Computed values

Within HISS + transition-state theory with a kT/h prefactor, a Si dangling bond (backed by three C) near the interface of SiO2 on the polar faces of 4H-SiC (0.8 Å into the 4H-SiC from interface 1, the Si face, (0001), of 4H-SiC against SiO2, total charge 0, reaction: Si• + HCl → Si-Cl + H) (remark: one path at one site in one model; the released atom ends up bonded, not free; an end point may not be fully relaxed; not checked against measurements) is found to have a log10 of the zero-point-corrected reverse rate per second (at 125 °C) of -19.8 and a log10 of the zero-point-corrected reverse rate per second (at 400 °C) of -6.2.

Within RPBE + transition-state theory with a kT/h prefactor, a Si dangling bond (backed by three Si) near the interface of Al2O3 on Si(001) (0.9 Å into the Si from interface 1, the upper (001) face of Si against Al2O3, total charge 0, reaction: Si• + H2O → Si-OH + H) (remark: one path at one site in one model; the bonds that change differ from those named; the released atom ends up bonded, not free; not checked against measurements) is found to have a log10 of the zero-point-corrected reverse rate per second (at 125 °C) of -5.8 and a log10 of the zero-point-corrected reverse rate per second (at 400 °C) of 2.1.

Within HISS + transition-state theory with a kT/h prefactor, near-interface Si dangling bond (back bonds: 2 Si, 1 O) in a HfO2/SiO2/Si(001) stack (0.5 Å into the Si from interface 4, the lower (001) face of Si against SiO2, total charge +1, reaction: Si-H → bare Si + H in a nearby bond) (remark: one path at one site in one model; the same calculation in HSE06 missed its lab check) is found to have a log10 of the zero-point-corrected reverse rate per second (at 125 °C) of 0.3 and a log10 of the zero-point-corrected reverse rate per second (at 400 °C) of 5.7.

Within r²SCAN + transition-state theory with a kT/h prefactor, V_O near the a-HfO2/a-InGaZn4O7 interface (6.7 Å into the amorphous InGaZn4O7 from interface 1, total charge +1, reaction: H in the O vacancy → the vacancy + H on a nearby anion) (remark: one path at one site in one model; the products have a lower arrangement; not checked against measurements) is found to have a log10 of the zero-point-corrected reverse rate per second (at 125 °C) of 9.0 and a log10 of the zero-point-corrected reverse rate per second (at 400 °C) of 10.8.

Within RPBE + transition-state theory with a kT/h prefactor, V_O near the a-Al2O3/a-InGa3Zn2O8 interface (5.1 Å into the amorphous Al2O3 from interface 2, total charge 0, reaction: the O vacancy + H2 → 2 H on its cations) (remark: one path at one site in one model; not checked against measurements) is found to have a log10 of the zero-point-corrected reverse rate per second (at 125 °C) of -3.6 and a log10 of the zero-point-corrected reverse rate per second (at 400 °C) of 3.4.

Within HSE06 + transition-state theory with a kT/h prefactor, a regular O atom near the interface of amorphous Al2O3 on bixbyite In2O3(001) (1.1 Å into the amorphous Al2O3 from interface 2, total charge +1, reaction: O-H → H on another O, sought towards the channel's middle) (remark: one path at one site in one model; not checked against measurements) is found to have a log10 of the zero-point-corrected reverse rate per second (at 125 °C) of 9.8 and a log10 of the zero-point-corrected reverse rate per second (at 400 °C) of 11.3.

an O vacancy near the interface of SiO2 on Si0.75Ge0.25(001) strained to Si (2.0 Å into the amorphous SiO2 from interface 1, total charge 0, reaction: Si-Si + H2 → Si-H + H-Si) was studied in r²SCAN + transition-state theory with a kT/h prefactor (remark: one path at one site in one model; may include a change elsewhere in the stack; not checked against measurements), where its log10 of the zero-point-corrected reverse rate per second (at 125 °C) equals -15.6 and its log10 of the zero-point-corrected reverse rate per second (at 400 °C) equals -3.7.

Within r²SCAN + transition-state theory with a kT/h prefactor, a Si dangling bond (backed by two Si and one O) near the interface of SiO2 on Si(001) (1.2 Å into the Si from interface 1, total charge 0, reaction: Si-H + HF → Si-F + H2) (remark: one path at one site in one model; not checked against measurements) is found to have a log10 of the zero-point-corrected reverse rate per second (at 125 °C) of -17.8 and a log10 of the zero-point-corrected reverse rate per second (at 400 °C) of -5.0.

Within HISS + transition-state theory with a kT/h prefactor, an O vacancy near the interface of amorphous Al2O3 on β-Ga2O3(-201) (3.3 Å into the β-Ga2O3 from interface 1, total charge +1, reaction: H in the O vacancy → the vacancy + H on a nearby anion) (remark: one path at one site in one model; the products have a lower arrangement; not checked against measurements) is found to have a log10 of the zero-point-corrected reverse rate per second (at 125 °C) of 7.5 and a log10 of the zero-point-corrected reverse rate per second (at 400 °C) of 9.9.

Within r²SCAN + transition-state theory with a kT/h prefactor, normal O site near the interface of an amorphous Al2O3 film on amorphous InGaZn4O7 (0.7 Å into the amorphous Al2O3 from interface 1, total charge +1, reaction: O-H → H on another O, sought towards the channel's middle) (remark: one path at one site in one model; not checked against measurements) is found to have a log10 of the zero-point-corrected reverse rate per second (at 125 °C) of 10.2 and a log10 of the zero-point-corrected reverse rate per second (at 400 °C) of 11.5.

an O vacancy near the interface of Hf0.5Zr0.5O2/SiO2 on Si(001) (0.1 Å into the amorphous Hf0.5Zr0.5O2 from interface 2, the first interface of SiO2 with Hf0.5Zr0.5O2, total charge 0, reaction: the O vacancy + H2 → 2 H on its cations) was studied in r²SCAN + transition-state theory with a kT/h prefactor (remark: one path at one site in one model; not checked against measurements), where its log10 of the zero-point-corrected reverse rate per second (at 125 °C) equals -9.4 and its log10 of the zero-point-corrected reverse rate per second (at 400 °C) equals -0.1.

Within r²SCAN+rVV10 + transition-state theory with a kT/h prefactor, a regular Ga-O bond near the interface of amorphous SiO2 on β-Ga2O3(-201) (0.0 Å into the β-Ga2O3 from interface 1, total charge 0, reaction: Ga-O + H2 → Ga-H + H-O) (remark: one path at one site in one model; the bonds that change differ from those named; not checked against measurements) is found to have a log10 of the zero-point-corrected reverse rate per second (at 125 °C) of 1.4 and a log10 of the zero-point-corrected reverse rate per second (at 400 °C) of 6.3.

a Ge dangling bond backed by two Si and one Ge near the interface of SiO2 on relaxed Si0.5Ge0.5(001) (0.9 Å into the Si0.5Ge0.5 from interface 1, total charge 0, reaction: Ge• + HF → Ge-F + H) was studied in r²SCAN + transition-state theory with a kT/h prefactor (remark: one path at one site in one model; the released atom ends up bonded, not free; the products have a lower arrangement; not checked against measurements), where its log10 of the zero-point-corrected reverse rate per second (at 125 °C) equals 2.2 and its log10 of the zero-point-corrected reverse rate per second (at 400 °C) equals 6.8.

Within HISS + transition-state theory with a kT/h prefactor, V_O near the a-Al2O3/a-InGaZnO4 interface (0.4 Å into the amorphous Al2O3 from interface 2, total charge 0, reaction: the O vacancy + H2 → 2 H on its cations) (remark: one path at one site in one model; the H2 is bound to the site; not checked against measurements) is found to have a log10 of the zero-point-corrected reverse rate per second (at 125 °C) of -0.2 and a log10 of the zero-point-corrected reverse rate per second (at 400 °C) of 5.4.

V_O near the a-HfO2/a-In2O3 interface (1.6 Å into the amorphous In2O3 from interface 2, total charge 0, reaction: the O vacancy + H2 → 2 H on its cations) was studied in HISS + transition-state theory with a kT/h prefactor (remark: one path at one site in one model; may include a change elsewhere in the stack; not checked against measurements), where its log10 of the zero-point-corrected reverse rate per second (at 125 °C) equals 0.4 and its log10 of the zero-point-corrected reverse rate per second (at 400 °C) equals 5.8.

Si dangling bond back-bonded to one Ge, one O and one Si near the interface of HfO2/SiO2 on Si0.75Ge0.25(001) pseudomorphically strained to Si (0.6 Å into the Si0.75Ge0.25 from interface 1, the upper (001) face of Si0.75Ge0.25 against SiO2, total charge 0, reaction: Si-H + H2O → Si-OH + H2) was studied in HSE06 + transition-state theory with a kT/h prefactor (remark: one path at one site in one model; the products have a lower arrangement; not checked against measurements), where its log10 of the zero-point-corrected reverse rate per second (at 125 °C) equals -8.0 and its log10 of the zero-point-corrected reverse rate per second (at 400 °C) equals 0.8.

Within RPBE + transition-state theory with a kT/h prefactor, a Ga dangling bond (backed by three As) near the interface of HfO2 on GaAs(110) (1.0 Å into the GaAs from interface 1, the upper (110) face of GaAs against HfO2, total charge 0, reaction: Ga• + H2 → Ga-H + H) (remark: one path at one site in one model; the H2 is bound to the site; the released atom ends up bonded, not free; the products have a lower arrangement; not checked against measurements) is found to have a log10 of the zero-point-corrected reverse rate per second (at 125 °C) of 9.2 and a log10 of the zero-point-corrected reverse rate per second (at 400 °C) of 11.0.

a regular Al-O bond near the interface of Al2O3 on cation-terminated In0.5Ga0.5As(001) (1.3 Å into the amorphous Al2O3 from interface 1, the upper cation-terminated (001) face of In0.5Ga0.5As against Al2O3, total charge 0, reaction: among the atoms of Al-O + H2, a step that breaks Ga-O, O-Al, O-Al and H-H and forms Ga-H, In-O and O-H) was studied in RPBE + transition-state theory with a kT/h prefactor (remark: one path at one site in one model; a more direct path may be much lower; not checked against measurements), where its log10 of the zero-point-corrected reverse rate per second (at 125 °C) equals 2.6 and its log10 of the zero-point-corrected reverse rate per second (at 400 °C) equals 7.0.

Within HSE06 + transition-state theory with a kT/h prefactor, an N dangling bond (backed by two Si) near the interface of Si3N4 on the polar faces of Al0.25Ga0.75N (3.3 Å into the amorphous Si3N4 from interface 1, the metal face, (0001), of Al0.25Ga0.75N against Si3N4, total charge 0, reaction: N• + H2 → N-H + H) (remark: one path at one site in one model; not checked against measurements) is found to have a log10 of the zero-point-corrected reverse rate per second (at 125 °C) of 3.8 and a log10 of the zero-point-corrected reverse rate per second (at 400 °C) of 7.7.

a •N≡Ga3 center near the Si3N4 interface with polar GaN surfaces (0.8 Å into the GaN from interface 2, the N face, (000-1), of GaN against Si3N4, total charge 0, reaction: N-H + H′2 → N-H′ + HH′) was studied in RPBE + transition-state theory with a kT/h prefactor (remark: one path at one site in one model; an end point may not be fully relaxed; more than one step, with one saddle converged; not checked against measurements), where its log10 of the zero-point-corrected reverse rate per second (at 125 °C) equals 7.2 and its log10 of the zero-point-corrected reverse rate per second (at 400 °C) equals 9.8.

a Ge dangling bond (backed by three Ge) near the interface of GeO2 on Ge(001) (0.9 Å into the Ge from interface 1, total charge 0, reaction: Ge-H + H2O → Ge-OH + H2) was studied in r²SCAN+rVV10 + transition-state theory with a kT/h prefactor (remark: one path at one site in one model; the products have a lower arrangement; not checked against measurements), where its log10 of the zero-point-corrected reverse rate per second (at 125 °C) equals 4.4 and its log10 of the zero-point-corrected reverse rate per second (at 400 °C) equals 8.1.